DFT results

compound	space group	case	method	remark	result
orthorhombic HfRuB2(210) surface	Pnma	-	r²SCAN	-	work function 4.42 eV
tetragonal ZrNi2Al5	I4/mmm	-	r²SCAN	-	lowest plasma frequency of any direction 2.87 eV; highest plasma frequency of any direction 4.74 eV; plasma frequency along a 4.74 eV; plasma frequency along b 4.74 eV; plasma frequency along c 2.87 eV; root-mean-square Fermi velocity 5.82 10⁵ m/s
rhombohedral Zr5Al2C3	R-3m	compare: mixture	RPBE against the same mixture relaxed again	-	energy in RPBE above the mixture of its competing phases 6 meV per atom
monoclinic Ge2Te3	C2/m	-	HSE06	-	calculated least direct gap 1.34 eV; calculated band gap with spin-orbit coupling 1.13 eV
ScGa7N8	Cm	interstitial Co	r2SCAN, against HSE06's band edges	-	defect's donor level, below the conduction-band bottom 0.12 eV; defect's deepest level, from the nearer band edge 1.53 eV
tetragonal BaPtGe3(102) surface	I4mm	-	r²SCAN	-	surface energy 0.87 J/m²
cooperite (PtS)	-	(102) face	r²SCAN	may be polar	surface energy 1.19 J/m²
trigonal MgSb4Te7	P-3m1	-	HSE06+D3	-	net magnetic moment 0.00 μB per atom
orthorhombic Bi2TiO5	Cmc21	neutral V_Bi defect	r2SCAN+rVV10	-	change of the net moment by a vacancy 1 μB
ScAl2B6	P6/mmm	-	r2SCAN+rVV10	-	shear modulus 151 GPa; Young's modulus 362 GPa
α-Hf2O(PO4)2	C2/m	(10-1) surface	the study of adsorption in HSE06+D4 (starting from r2SCAN+rVV10's structures)	-	adsorption energy of H by HSE06+D4 1.85 eV
tetragonal BeCdSn2P4	I-4	-	r²SCAN	-	volume 22.5 Å³ per atom
orthorhombic BaB4O7	Pnma	-	r²SCAN	-	electronic permittivity by r2SCAN 3.15
Ti2FeRu4RhB2	P4/mbm	-	r²SCAN	-	bulk modulus 257 GPa
1T'-TaTe2	-	-	r2SCAN+rVV10	-	bulk modulus 41 GPa
cubic PtGeTe	P213	-	r²SCAN	-	energy of the cheapest swap of two unlike atoms 0.57 eV